[DFT (PBEsol)] TaW6Mo (P2/m), -1% biaxial strain in the (001) plane: computed electronic band gap = 0.00 eV